Computed values

Task: estimate the r2SCAN+rVV10 result for a top Zn atom (originally bonded to 4 F and 1 O) carrying 2 tfac (the surface has 2 F fewer; tfac = trifluoroacetylacetonate) on (10-10) surface of fluorinated wurtzite-type ZnO, 11.9 F atoms/nm² (1.34 nm² surface cell) (remark: the surface is metastable, as it has a lower form).
Answer: net Bader charge on the Zn atom 1.46 e, Q_Bader(ligands, total) -1.40 e, outward displacement of the Zn atom 0.12 angstrom, minimum Zn-surface bond length 2.07 angstrom and number of surface bonds retained by the Zn atom 3